DFT results

Formula; System; Theory; Remark; Result
hydrogenated amorphous silicon carbonitride (SiCN:H) with 39% H (modelled as Si36N22C28H54); reaction Si-CH3 + H2O → Si-OH + CH4 of one molecule with one Si-CH3 bond, at one 1.87 Å bond picked as typical, with the attacked Si bonded to 2 N and 2 C, and the leaving C to 3 H and 1 Si at angles of 110°, 111° and 113° to the bond, before the molecule comes; r2SCAN+rVV10; the glass is a bond-switching model; "Bader charge on Si at the site of attack 2.95 e; net atomic charge of the leaving C from Bader analysis -0.74 e"
methylated silica glass (SiCOH) with three Si atoms for every two methyl groups (simulation cell Si27C18O45H54); reaction Si-CH3 + H2O → Si-OH + CH4 of one molecule with one Si-CH3 bond, transition state for one representative 1.84 Å Si–C bond, attacked Si coordinated by 3 O and 1 C, leaving C by 3 H and 1 Si at 109°, 110° and 113° to that bond; r2SCAN+rVV10; the glass is a bond-switching model; "Bader charge on Si at the site of attack 3.19 e; net atomic charge of the leaving C from Bader analysis -0.64 e; Bader charge of the oxygen from the molecule -1.39 e; partial charge (Bader) on the transferred H 0.55 e"